Simulation summary

According to rev-vdW-DF2, a (110) film of AgCu$_3$ (≈8-Å-thick layer, film plane {100} in the underlying cubic frame) (remark: doubtful) has a work function of 4.7 eV. At the HSE12 level, a Co$_3$MoTi$_4$(110) slab (P4/mmm) (8.5 Å thick layer) (remark: doubtful: it includes the strain energy of another functional's geometry) shows a surface energy of 2.1 J/m². At the r2SCAN+D3(BJ) level, S$_3$SbSi (R$\bar{3}$) shows a formation energy of -0.5 eV per atom. According to PET-OMat-S (machine-learned potential), the (100) surface of IrPt4Pd3 (I4/mmm) (9.7 Å film) has a surface energy of 1.9 J/m². According to r2SCAN+D3(BJ), Mg$_2$N$_4$TiZr (P2/m) has a computed widest gap near the Fermi level of 0.899 eV and a computed gap between filled and empty levels of 0.899 eV. According to PBEsol, the (11-20) surface of Ga3AlN4 (R3m) (7.9 Å film) has a surface energy of 2.1 J/m². At the HSE06 level, a neutral vacancy on the Ga sublattice (site 1 of 4) in AlGa$_2$N$_3$ (Pm) (48-site supercell) shows a mean outward shift of the defect site's first shell of neighbours of 0.190 Å and a largest shift of a host atom of 0.216 Å. At the PBEsol level, AlGaPSb (Pm) shows a shear modulus (Hill average) of 35.18 GPa, a Young's modulus (Hill average) of 89.42 GPa, a highest zone-centre vibration of the computed cell of 416.0 cm⁻¹, an energy of mixing from Ga2PSb and Al2PSb in the Pmn21 structure of 3.514 meV/atom, a Poisson's ratio (Hill average) of 0.271 and a Vickers hardness (empirical estimate) of 5.313 GPa.